Relaxed structures from a DFT study of these cases:
- a Ga vacancy with added 2 H near the interface of Al2O3 on GaN(0001)
- a Ga vacancy near the interface of Al2O3 on GaN(0001)

They can include metastable forms and reference structures, such as a clean host or a free molecule. Learned potentials proposed many of the starting structures, and made any amorphous part.

A periodic cell (Al52Ga74H6N75O79, charge +1), relaxed in r2SCAN:
286
Lattice="11.4785 0 0 -0.4415 11.47 0 -0.3313 -0.3754 23.6772" pbc="T T T"
N 7.855 5.495 0.041
N 0.791 10.084 0.032
N 8.738 2.455 0.109
N 2.524 4.008 0.074
N 10.948 4.784 0.124
N 6.535 0.172 0.226
N 0.334 1.687 0.184
N 4.742 6.263 0.166
N 6.958 8.551 0.15
N 3.899 9.362 0.188
N 1.68 7.061 0.252
N 10.039 7.831 0.301
N 9.15 10.886 0.287
Ga 5.156 1.482 0.669
Ga 2.155 2.197 0.693
Ga 7.353 3.735 0.673
Ga 4.308 4.468 0.749
Ga 2.541 10.627 0.738
Ga 8.296 0.732 0.846
Ga 10.473 3.007 0.764
Ga 1.22 5.242 0.796
Ga 9.572 6 0.803
Ga 6.55 6.747 0.769
Ga 3.477 7.571 0.817
Ga 0.339 8.355 0.83
Ga 5.665 9.828 0.819
Ga 10.964 11.337 0.789
Ga 8.678 9.082 0.886
N 5.185 1.448 2.66
N 2.112 2.209 2.666
N 10.502 2.976 2.716
N 7.395 3.733 2.674
N 4.307 4.494 2.712
N 1.228 5.268 2.74
N 6.529 6.79 2.73
N 2.541 10.628 2.704
N 10.955 11.38 2.732
N 8.286 0.699 2.772
N 9.612 6.017 2.753
N 3.438 7.565 2.755
N 0.355 8.334 2.766
N 8.722 9.094 2.807
N 5.649 9.86 2.757
Ga 3.432 0.944 3.333
Ga 0.355 1.704 3.349
Ga 5.64 3.22 3.329
Ga 6.508 0.191 3.361
Ga 8.728 2.49 3.365
Ga 2.549 3.981 3.356
Ga 10.944 4.751 3.379
Ga 7.84 5.502 3.355
Ga 4.763 6.276 3.356
Ga 1.674 7.047 3.389
Ga 10.059 7.806 3.381
Ga 6.955 8.572 3.398
Ga 3.871 9.361 3.361
Ga 0.795 10.117 3.391
Ga 9.178 10.891 3.383
N 6.518 0.192 5.311
N 3.423 0.95 5.295
N 0.35 1.707 5.309
N 8.742 2.481 5.323
N 5.643 3.235 5.293
N 2.541 3.992 5.317
N 10.947 4.756 5.333
N 7.85 5.526 5.31
N 4.762 6.297 5.313
N 1.667 7.049 5.34
N 10.064 7.815 5.334
N 6.967 8.596 5.342
N 3.871 9.363 5.314
N 0.785 10.116 5.337
N 9.183 10.893 5.329
Ga 5.186 1.457 5.94
Ga 7.408 3.747 5.946
Ga 4.313 4.507 5.929
Ga 6.535 6.804 5.947
Ga 3.437 7.576 5.945
Ga 2.551 10.639 5.95
Ga 11.386 -0.069 5.968
Ga 8.29 0.691 5.952
Ga 2.104 2.213 5.973
Ga 10.511 2.974 5.977
Ga 1.226 5.266 5.983
Ga 9.617 6.028 5.953
Ga 0.346 8.331 5.97
Ga 8.748 9.106 5.954
Ga 5.638 9.879 5.95
N -0.084 -0.069 7.916
N 8.296 0.683 7.905
N 5.176 1.463 7.887
N 2.097 2.22 7.938
N 10.522 2.97 7.941
N 7.415 3.755 7.895
N 4.308 4.525 7.877
N 9.617 6.024 7.902
N 6.55 6.829 7.894
N 3.432 7.588 7.898
N 0.349 8.331 7.933
N 8.766 9.114 7.901
N 5.639 9.894 7.899
N 2.549 10.647 7.894
N 1.219 5.275 7.956
Ga 6.518 0.218 8.542
Ga 8.738 2.465 8.53
Ga 5.637 3.246 8.495
Ga 4.779 6.312 8.485
Ga 6.99 8.632 8.508
Ga 3.871 9.381 8.527
Ga 3.424 0.949 8.575
Ga 0.349 1.681 8.625
Ga 2.565 3.998 8.563
Ga 10.916 4.762 8.591
Ga 7.852 5.539 8.554
Ga 1.68 7.067 8.552
Ga 10.061 7.803 8.561
Ga 0.792 10.12 8.566
Ga 9.198 10.896 8.566
N 5.635 3.267 10.418
N 4.801 6.336 10.411
N 6.997 8.692 10.441
N 6.5 0.267 10.488
N 3.411 0.961 10.529
N 8.736 2.464 10.466
N 2.589 4.011 10.536
N 7.817 5.536 10.517
N 1.755 7.015 10.538
N 9.888 7.717 10.452
N 3.871 9.402 10.473
N 0.856 10.251 10.455
N 9.224 10.905 10.522
N 0.343 1.658 10.619
N 10.891 4.755 10.576
H 1.053 7.691 10.854
Ga 10.461 2.933 11.138
Ga 7.391 3.723 11.052
Ga 4.388 4.567 11.061
Ga 1.214 5.243 11.114
Ga 6.538 6.891 11.068
Ga 3.532 7.618 11.086
Ga 8.808 9.135 11.105
Ga 5.649 9.953 11.059
Ga 8.286 0.687 11.17
Ga 5.164 1.533 11.157
Ga 2.118 2.23 11.208
Ga 2.554 10.639 11.207
Ga 9.553 6.023 11.292
Ga -0.506 11.26 11.304
H 8.32 0.621 12.703
O 6.636 7.42 12.829
O 4.813 1.897 12.934
O 7.304 3.343 12.869
O 4.828 4.762 12.898
O 1.073 5.058 12.938
O 3.933 7.537 12.88
O 9.154 8.962 12.933
O 5.371 10.021 12.877
O 1.811 2.445 13.053
O 10.354 2.955 13.065
O 9.036 6.125 13.134
O -0.204 10.702 13.098
O 2.569 10.837 13.094
H 1.196 8.336 13.439
O 0.385 7.829 13.6
Al 5.599 3.275 13.744
Al 8.193 7.691 13.675
Al 0.448 3.559 13.794
Al 5.349 8.41 13.812
Al 8.698 2.865 13.88
Al 4.141 6.075 13.875
Al 4.185 10.898 13.922
Al 10.58 9.268 14.112
Al 0.878 6.233 14.31
Al 1.142 11.24 14.317
Al 2.806 2.446 14.548
O 2.613 6.105 14.747
O 8.613 1.303 14.756
O 11.065 5.034 14.805
Al 9.29 5.682 14.908
O 7.001 8.644 14.859
O 5.494 0.468 15.036
O 4.123 3.577 14.995
O 5.157 6.881 15.039
O 4.261 9.42 14.965
O 0.364 0.865 15.134
O 9.61 7.584 15.108
O 2.991 0.791 15.23
O 6.609 2.955 15.241
O 8.893 3.977 15.189
O 0.749 9.771 15.289
O 9.459 10.258 15.261
Al 10.116 0.532 15.385
O 1.342 3.184 15.378
Al 6.988 1.166 15.611
O 7.543 5.93 15.727
Al 7.963 9.657 15.971
Al 6.53 7.334 16.14
Al 7.423 4.194 16.312
O 0.791 6.446 16.377
Al 4.458 0.847 16.512
Al 2.526 6.491 16.465
Al 0.612 1.986 16.65
Al -0.158 4.993 16.591
O 7.232 11.097 16.576
Al 4.329 3.945 16.727
Al 4.075 9.164 16.658
O 2.581 8.211 16.849
O 10.301 1.47 16.855
Al 1.009 9.171 16.901
O 9.796 5.813 17.005
Al 9.616 7.589 17.002
O 7.981 8.284 17.101
O 6.115 1.437 17.229
O 3.783 2.369 17.303
O 5.324 8.051 17.347
O 5.897 4.507 17.382
O 3.21 5.199 17.43
O 10.823 8.82 17.439
O 3.948 10.751 17.459
O 0.028 3.562 17.55
O 8.494 3.82 17.787
Al 7.111 0.364 18.099
O 1.478 1.366 18.109
Al 9.514 2.441 18.064
O 1.565 9.864 18.496
Al 9.054 5.353 18.714
O 8.465 1.17 18.784
Al 3.319 2.327 19.009
O 9.679 7.226 19.028
Al 5.063 7.671 19.067
Al 10.254 9.267 19.113
Al 1.511 -0.019 19.218
Al 5.878 4.638 19.211
O 1.612 6.633 19.345
O 8.667 10.104 19.341
O 5.879 10.773 19.256
O -0.646 10.992 19.295
Al 0.296 3.455 19.412
O 2.129 3.664 19.378
Al 2.903 5.319 19.367
O 4.626 6.008 19.42
O 3.73 8.795 19.419
Al 4.062 10.64 19.364
O 10.545 2.18 19.515
O 10.686 4.949 19.492
O 3.381 0.605 19.609
Al 1.925 8.436 19.644
Al 9.849 0.473 19.684
O 4.811 3.264 19.685
O 7.521 5.207 19.712
Al -0.23 6.664 19.85
O 6.492 8.08 19.936
Al 7.1 9.675 19.866
O 0.105 8.496 20.091
O 1.564 -0.288 21.14
O 6.725 2.074 21.348
O 0.522 3.608 21.324
O 3.008 5.166 21.294
O 3.954 10.609 21.322
O 9.315 0.615 21.416
O 5.789 4.77 21.534
O 2.03 8.62 21.465
O 3.397 2.289 21.55
Al 5.238 2.933 21.568
O 8.949 3.851 21.583
O 10.781 6.32 21.583
O 7.23 9.751 21.634
Al 3.152 0.455 21.676
Al 7.59 5.126 21.656
O 8.013 6.913 21.731
O 4.822 7.639 21.742
O 10.012 9.255 21.744
Al 0.464 9.579 21.763
Al 8.343 2.123 21.897
Al 2.225 3.648 21.86
Al 10.594 4.514 21.918
Al 6.623 8.062 21.889
Al 4.46 5.897 21.98
Al 3.651 8.993 22.011
Al 8.752 10.468 22.148
Al 9.615 7.524 22.156
H -0.019 1.293 22.84
H 6.241 -0.231 22.882
H 1.348 6.714 22.909
N 3.088 0.511 23.648
N 5.257 2.864 23.651

A periodic cell (Al52Ga74H6N75O79, charge +1), relaxed in r2SCAN:
286
Lattice="11.4785 0 0 -0.4415 11.47 0 -0.3313 -0.3754 23.6772" pbc="T T T"
N 7.854 5.496 0.04
N 0.79 10.086 0.032
N 8.737 2.456 0.109
N 2.523 4.01 0.073
N 10.947 4.785 0.123
N 6.535 0.174 0.227
N 0.333 1.688 0.185
N 4.74 6.265 0.165
N 6.957 8.553 0.151
N 3.898 9.365 0.188
N 1.679 7.064 0.251
N 10.037 7.832 0.301
N 9.149 10.887 0.289
Ga 5.155 1.484 0.669
Ga 2.154 2.199 0.693
Ga 7.352 3.736 0.673
Ga 4.307 4.47 0.749
Ga 2.54 10.629 0.739
Ga 8.295 0.733 0.848
Ga 10.471 3.008 0.764
Ga 1.219 5.244 0.794
Ga 9.57 6.002 0.802
Ga 6.548 6.749 0.768
Ga 3.476 7.573 0.816
Ga 0.338 8.358 0.83
Ga 5.664 9.83 0.819
Ga 10.964 11.338 0.79
Ga 8.677 9.083 0.887
N 5.185 1.449 2.661
N 2.112 2.21 2.665
N 10.502 2.976 2.715
N 7.395 3.733 2.674
N 4.307 4.496 2.712
N 1.228 5.269 2.738
N 6.528 6.791 2.73
N 2.541 10.63 2.705
N 10.956 11.381 2.734
N 8.287 0.699 2.775
N 9.611 6.018 2.752
N 3.437 7.567 2.754
N 0.354 8.336 2.766
N 8.722 9.095 2.809
N 5.649 9.861 2.757
Ga 3.431 0.946 3.333
Ga 0.355 1.706 3.35
Ga 5.639 3.222 3.329
Ga 6.508 0.192 3.361
Ga 8.728 2.491 3.365
Ga 2.548 3.983 3.354
Ga 10.943 4.752 3.377
Ga 7.839 5.503 3.354
Ga 4.762 6.278 3.355
Ga 1.673 7.048 3.385
Ga 10.059 7.805 3.381
Ga 6.955 8.572 3.398
Ga 3.871 9.363 3.36
Ga 0.796 10.118 3.393
Ga 9.18 10.891 3.385
N 6.521 0.191 5.313
N 3.426 0.952 5.295
N 0.352 1.706 5.311
N 8.744 2.479 5.324
N 5.643 3.236 5.293
N 2.542 3.994 5.315
N 10.947 4.753 5.329
N 7.849 5.524 5.309
N 4.761 6.297 5.313
N 1.667 7.048 5.336
N 10.066 7.811 5.334
N 6.97 8.594 5.343
N 3.873 9.364 5.314
N 0.789 10.114 5.341
N 9.188 10.891 5.334
Ga 5.189 1.457 5.939
Ga 7.408 3.745 5.945
Ga 4.312 4.509 5.928
Ga 6.534 6.803 5.947
Ga 3.433 7.578 5.943
Ga 5.641 9.877 5.949
Ga 11.392 -0.068 5.97
Ga 8.293 0.69 5.952
Ga 2.106 2.216 5.971
Ga 10.513 2.973 5.976
Ga 1.224 5.267 5.981
Ga 9.616 6.022 5.952
Ga 0.348 8.326 5.973
Ga 8.752 9.101 5.955
Ga 2.556 10.643 5.951
N -0.069 -0.077 7.925
N 8.306 0.675 7.907
N 5.185 1.461 7.887
N 2.103 2.221 7.939
N 10.526 2.961 7.943
N 7.418 3.748 7.895
N 4.309 4.525 7.879
N 1.216 5.267 7.948
N 9.616 6.011 7.899
N 6.551 6.825 7.896
N 3.434 7.59 7.892
N 0.355 8.319 7.935
N 8.777 9.106 7.904
N 5.646 9.89 7.9
N 2.555 10.648 7.9
Ga 6.524 0.214 8.542
Ga 8.743 2.46 8.531
Ga 5.639 3.247 8.493
Ga 4.774 6.314 8.486
Ga 6.999 8.627 8.51
Ga 3.878 9.377 8.527
Ga 0.805 10.108 8.544
Ga 3.432 0.952 8.571
Ga 0.357 1.681 8.625
Ga 2.563 4.004 8.567
Ga 10.918 4.756 8.591
Ga 7.854 5.532 8.553
Ga 1.682 7.056 8.592
Ga 10.069 7.781 8.566
Ga 9.209 10.888 8.569
N 5.633 3.268 10.417
N 4.805 6.338 10.412
N 7.015 8.69 10.443
N 6.505 0.266 10.488
N 3.412 0.962 10.527
N 8.741 2.46 10.467
N 2.589 4.009 10.539
N 7.809 5.529 10.518
N 1.801 6.971 10.509
N 9.904 7.698 10.457
N 3.881 9.405 10.473
N 0.857 10.146 10.491
N 9.241 10.899 10.522
N 0.354 1.645 10.625
N 10.89 4.748 10.576
H 0.649 9.193 10.803
Ga 10.472 2.93 11.137
Ga 7.393 3.718 11.054
Ga 4.381 4.572 11.063
Ga 1.205 5.285 11.115
Ga 6.542 6.897 11.074
Ga 3.493 7.625 11.09
Ga 8.829 9.13 11.11
Ga 5.659 9.949 11.061
Ga 8.294 0.682 11.169
Ga 5.163 1.536 11.155
Ga 2.121 2.237 11.216
Ga 2.584 10.66 11.204
Ga -0.061 -0.178 11.309
Ga 9.555 6.019 11.292
H 8.333 0.607 12.701
O 6.64 7.422 12.832
O 4.817 1.894 12.932
O 7.304 3.337 12.869
O 4.828 4.761 12.898
O 1.073 5.053 12.939
O 3.944 7.539 12.874
O 9.158 8.966 12.938
O 5.377 10.024 12.878
O 1.812 2.44 13.059
O 10.356 2.95 13.064
O 9.033 6.123 13.135
O -0.193 10.696 13.086
O 2.574 10.84 13.09
H 1.158 8.29 13.32
O 0.361 7.819 13.605
Al 5.598 3.273 13.745
Al 8.198 7.693 13.678
Al 0.447 3.559 13.794
Al 5.351 8.412 13.812
Al 8.7 2.865 13.879
Al 4.141 6.079 13.872
Al 4.189 10.901 13.923
Al 10.585 9.265 14.121
Al 0.876 6.231 14.308
Al 1.143 11.239 14.318
Al 2.802 2.446 14.556
O 2.614 6.107 14.743
O 8.61 1.303 14.755
O 11.063 5.031 14.805
Al 9.29 5.681 14.909
O 7.001 8.645 14.861
O 5.493 0.471 15.038
O 4.122 3.574 14.995
O 5.157 6.882 15.038
O 4.263 9.422 14.964
O 0.36 0.866 15.128
O 9.609 7.584 15.111
O 2.99 0.789 15.231
O 6.607 2.956 15.242
O 8.891 3.976 15.189
O 0.743 9.774 15.29
O 9.459 10.258 15.262
Al 10.114 0.532 15.385
O 1.339 3.184 15.381
Al 6.988 1.167 15.613
O 7.543 5.93 15.729
Al 7.963 9.658 15.973
Al 6.53 7.334 16.141
Al 7.423 4.194 16.313
O 0.792 6.443 16.375
Al 4.458 0.848 16.515
Al 2.527 6.492 16.46
Al 0.608 1.984 16.65
Al -0.158 4.991 16.59
O 7.232 11.099 16.577
Al 4.329 3.946 16.727
Al 4.074 9.165 16.657
O 2.58 8.213 16.846
O 10.299 1.468 16.855
Al 1.008 9.172 16.9
O 9.797 5.812 17.005
Al 9.615 7.587 17.005
O 7.98 8.285 17.103
O 6.115 1.438 17.231
O 3.782 2.369 17.304
O 5.323 8.051 17.346
O 5.896 4.508 17.383
O 3.209 5.201 17.428
O 10.822 8.82 17.439
O 3.947 10.751 17.459
O 0.022 3.56 17.551
O 8.493 3.819 17.788
Al 7.112 0.365 18.101
O 1.475 1.363 18.105
Al 9.516 2.442 18.065
O 1.563 9.864 18.495
Al 9.053 5.352 18.715
O 8.466 1.172 18.785
Al 3.323 2.33 19.012
O 9.678 7.226 19.027
Al 5.062 7.673 19.067
Al 10.253 9.269 19.113
Al 1.51 -0.019 19.217
Al 5.878 4.64 19.212
O 1.611 6.634 19.345
O 8.666 10.105 19.341
O 5.879 10.774 19.256
O -0.647 10.992 19.295
Al 0.296 3.455 19.413
O 2.128 3.664 19.375
Al 2.901 5.32 19.365
O 4.625 6.009 19.42
O 3.728 8.796 19.418
Al 4.062 10.641 19.365
O 10.546 2.18 19.516
O 10.685 4.95 19.493
O 3.38 0.606 19.608
Al 1.924 8.437 19.644
Al 9.849 0.474 19.685
O 4.812 3.265 19.685
O 7.521 5.208 19.712
Al -0.231 6.665 19.85
O 6.491 8.081 19.936
Al 7.1 9.676 19.866
O 0.104 8.497 20.091
O 1.564 -0.286 21.139
O 6.724 2.075 21.349
O 0.521 3.61 21.323
O 3.007 5.167 21.292
O 3.953 10.611 21.321
O 9.314 0.616 21.416
O 3.395 2.29 21.548
O 5.788 4.772 21.532
O 2.029 8.621 21.465
Al 5.238 2.934 21.57
O 8.947 3.852 21.583
O 10.78 6.321 21.584
O 7.229 9.752 21.635
Al 3.151 0.456 21.677
Al 7.589 5.128 21.657
O 8.012 6.915 21.731
O 4.82 7.641 21.742
O 10.011 9.256 21.744
Al 0.463 9.581 21.763
Al 8.341 2.124 21.898
Al 2.225 3.65 21.86
Al 10.593 4.515 21.917
Al 6.622 8.063 21.89
Al 4.459 5.898 21.979
Al 3.65 8.995 22.011
Al 8.751 10.469 22.15
Al 9.614 7.525 22.156
H -0.02 1.293 22.84
H 6.241 -0.229 22.883
H 1.346 6.717 22.908
N 3.087 0.513 23.648
N 5.255 2.866 23.65

A periodic cell (Al52Ga74H6N75O79, net moment 1 μB), relaxed in r2SCAN:
286
Lattice="11.4785 0 0 -0.4415 11.47 0 -0.3313 -0.3754 23.6772" pbc="T T T"
N 7.861 5.502 0.042
N 0.793 10.094 0.037
N 8.741 2.462 0.107
N 2.525 4.011 0.089
N 10.953 4.793 0.121
N 6.539 0.18 0.228
N 0.337 1.694 0.188
N 4.748 6.269 0.164
N 6.963 8.559 0.151
N 3.905 9.371 0.189
N 1.685 7.069 0.251
N 10.046 7.837 0.293
N 9.152 10.892 0.285
Ga 5.159 1.49 0.672
Ga 2.159 2.199 0.701
Ga 7.355 3.742 0.67
Ga 2.544 10.632 0.742
Ga 8.299 0.739 0.845
Ga 10.475 3.017 0.761
Ga 4.313 4.476 0.751
Ga 1.223 5.251 0.798
Ga 9.576 6.01 0.8
Ga 6.554 6.756 0.768
Ga 3.483 7.579 0.813
Ga 0.342 8.365 0.83
Ga 5.67 9.836 0.82
Ga 10.965 11.344 0.791
Ga 8.684 9.087 0.883
N 5.187 1.456 2.663
N 2.114 2.216 2.672
N 10.503 2.986 2.715
N 7.397 3.741 2.672
N 4.309 4.504 2.715
N 1.23 5.278 2.742
N 6.53 6.8 2.729
N 2.542 10.636 2.708
N 10.955 11.389 2.736
N 8.288 0.707 2.773
N 9.614 6.028 2.752
N 3.438 7.575 2.753
N 0.356 8.344 2.768
N 8.724 9.103 2.807
N 5.65 9.87 2.758
Ga 3.434 0.952 3.337
Ga 5.642 3.229 3.33
Ga 6.509 0.2 3.363
Ga 0.355 1.714 3.351
Ga 8.729 2.499 3.365
Ga 2.551 3.991 3.356
Ga 10.944 4.761 3.379
Ga 7.84 5.511 3.353
Ga 4.764 6.286 3.356
Ga 1.675 7.058 3.39
Ga 10.06 7.816 3.383
Ga 6.955 8.581 3.398
Ga 3.872 9.37 3.364
Ga 0.797 10.128 3.397
Ga 9.179 10.9 3.386
N 6.52 0.2 5.315
N 3.428 0.959 5.297
N 0.351 1.717 5.31
N 8.744 2.489 5.323
N 5.646 3.244 5.293
N 2.544 4.003 5.317
N 10.948 4.765 5.333
N 7.849 5.534 5.306
N 4.762 6.308 5.312
N 1.667 7.06 5.343
N 10.064 7.826 5.338
N 6.965 8.605 5.341
N 3.87 9.373 5.317
N 0.786 10.127 5.345
N 9.185 10.904 5.334
Ga 5.19 1.468 5.945
Ga 7.409 3.756 5.948
Ga 4.318 4.518 5.926
Ga 9.612 6.035 5.948
Ga 6.534 6.812 5.948
Ga 3.438 7.586 5.949
Ga 11.388 -0.056 5.976
Ga 8.29 0.702 5.957
Ga 2.107 2.221 5.97
Ga 10.511 2.983 5.976
Ga 1.228 5.275 5.984
Ga 0.347 8.34 5.973
Ga 8.742 9.116 5.954
Ga 5.636 9.888 5.955
Ga 2.555 10.652 5.96
N -0.078 -0.055 7.929
N 8.296 0.693 7.912
N 5.181 1.477 7.892
N 2.101 2.227 7.933
N 10.522 2.98 7.94
N 7.42 3.763 7.897
N 4.317 4.537 7.872
N 9.612 6.034 7.895
N 6.549 6.836 7.894
N 3.429 7.596 7.901
N 0.35 8.343 7.946
N 8.762 9.125 7.902
N 5.632 9.903 7.904
N 2.548 10.66 7.907
N 1.221 5.282 7.958
Ga 8.741 2.476 8.539
Ga 5.642 3.261 8.502
Ga 4.777 6.324 8.492
Ga 10.058 7.813 8.521
Ga 6.981 8.641 8.511
Ga 3.864 9.388 8.539
Ga 6.514 0.226 8.55
Ga 3.431 0.964 8.581
Ga 0.354 1.704 8.628
Ga 2.577 4.003 8.55
Ga 10.909 4.775 8.582
Ga 7.852 5.548 8.557
Ga 1.678 7.077 8.554
Ga 0.797 10.135 8.551
Ga 9.199 10.907 8.571
N 5.644 3.287 10.424
N 4.798 6.348 10.415
N 9.822 7.703 10.438
N 6.984 8.695 10.442
N 6.49 0.273 10.498
N 3.415 0.972 10.536
N 8.746 2.477 10.476
N 2.614 4 10.514
N 7.827 5.55 10.518
N 1.764 6.991 10.536
N 3.851 9.402 10.485
N 0.84 10.207 10.495
N 9.228 10.919 10.523
N 0.356 1.688 10.627
N 10.886 4.77 10.561
H 0.588 9.307 10.898
Ga 1.227 5.204 11.047
H 1.056 7.575 10.981
Ga 7.399 3.739 11.06
Ga 4.392 4.584 11.08
Ga 6.533 6.89 11.08
Ga 3.529 7.617 11.115
Ga 8.753 9.168 11.124
Ga 5.637 9.949 11.061
Ga 8.279 0.7 11.172
Ga 5.163 1.557 11.169
Ga 2.138 2.246 11.23
Ga 10.475 2.957 11.152
Ga 2.581 10.674 11.222
Ga -0.078 -0.119 11.311
Ga 9.548 5.996 11.334
H 8.311 0.629 12.704
O 6.635 7.397 12.839
O 4.82 1.966 12.934
O 7.325 3.389 12.881
O 4.779 4.793 12.919
O 1.093 5.048 12.867
O 3.906 7.502 12.904
O 9.111 8.972 12.919
O 5.367 9.98 12.877
O 1.836 2.487 13.071
O 10.383 3.02 13.08
O 9.031 6.099 13.149
O -0.198 10.761 13.066
O 2.595 10.886 13.095
O 0.204 7.851 13.427
Al 8.197 7.682 13.695
Al 5.611 3.327 13.753
Al 0.483 3.618 13.828
Al 5.334 8.36 13.821
Al 8.723 2.898 13.896
Al 4.024 6.06 13.945
Al 4.199 10.857 13.932
Al 0.825 6.386 14.009
Al 10.669 9.223 14.001
Al 1.158 11.231 14.314
Al 2.824 2.461 14.57
O 8.647 1.316 14.742
O -0.313 5.186 14.849
O 2.441 6.164 14.8
Al 9.31 5.709 14.947
O 6.973 8.617 14.87
O 5.512 0.462 15.007
O 4.124 3.635 15.009
O 4.261 9.399 14.971
O 0.381 0.87 15.118
O 5.105 6.854 15.059
O 9.518 7.564 15.142
O 3.008 0.808 15.246
O 6.641 2.959 15.233
O 8.964 3.986 15.216
O 9.48 10.221 15.201
O 0.769 9.779 15.286
Al 10.136 0.486 15.364
O 1.35 3.19 15.405
Al 7.014 1.153 15.584
O 7.499 5.896 15.71
Al 7.995 9.621 15.944
Al 6.509 7.311 16.145
Al 7.448 4.186 16.328
Al 4.482 0.839 16.498
Al 2.404 6.472 16.541
O 7.271 11.083 16.543
Al 0.606 1.958 16.638
Al -0.177 5.008 16.642
Al 4.347 3.968 16.746
Al 4.052 9.139 16.659
O 10.32 1.369 16.871
O 2.555 8.208 16.855
Al 0.988 9.17 16.897
O 9.724 5.794 16.993
O 0.747 6.405 16.953
Al 9.601 7.583 17.031
O 7.958 8.28 17.123
O 6.14 1.413 17.202
O 3.816 2.372 17.289
O 5.919 4.495 17.406
O 3.246 5.216 17.449
O 5.308 8.037 17.355
O 10.783 8.866 17.425
O 3.954 10.743 17.45
O -0.079 3.501 17.533
O 8.496 3.786 17.804
Al 9.578 2.437 18.035
Al 7.153 0.349 18.068
O 1.504 1.383 18.114
O 1.562 9.867 18.498
Al 9.056 5.334 18.711
O 8.487 1.173 18.77
Al 3.293 2.32 18.973
O 9.696 7.215 19.016
Al 5.063 7.67 19.072
Al 10.268 9.283 19.106
Al 1.521 -0.017 19.22
Al 5.886 4.631 19.226
O 5.899 10.776 19.236
O 2.118 3.67 19.35
O -0.635 11.002 19.31
Al 0.297 3.448 19.41
Al 2.922 5.313 19.385
O 3.741 8.808 19.433
O 8.68 10.107 19.358
Al 4.081 10.649 19.35
O 10.56 2.17 19.533
O 10.7 4.942 19.482
O 4.644 6.008 19.456
O 1.676 6.639 19.481
O 3.391 0.607 19.606
Al 9.853 0.478 19.683
O 4.793 3.267 19.688
O 7.532 5.204 19.72
Al 1.937 8.443 19.657
Al -0.194 6.658 19.817
O 6.493 8.081 19.943
Al 7.108 9.673 19.857
O 0.111 8.499 20.083
O 1.571 -0.271 21.146
O 0.533 3.608 21.329
O 3.037 5.127 21.312
O 3.975 10.625 21.326
O 9.313 0.62 21.418
O 6.724 2.081 21.351
O 5.804 4.767 21.537
O 2.033 8.657 21.478
O 3.397 2.283 21.566
Al 5.232 2.935 21.561
O 8.958 3.855 21.586
O 10.789 6.321 21.565
O 7.233 9.755 21.631
Al 3.162 0.458 21.677
Al 7.601 5.131 21.654
O 8.021 6.92 21.733
O 10.023 9.262 21.748
O 4.825 7.645 21.751
Al 0.467 9.595 21.763
Al 8.345 2.128 21.892
Al 2.23 3.638 21.88
Al 10.605 4.521 21.91
Al 6.628 8.067 21.888
Al 4.474 5.896 21.974
Al 3.661 9.008 22.01
Al 9.63 7.526 22.142
Al 8.755 10.472 22.143
H -0.013 1.299 22.843
H 6.241 -0.223 22.884
H 1.348 6.721 22.908
N 3.092 0.515 23.655
N 5.258 2.87 23.654
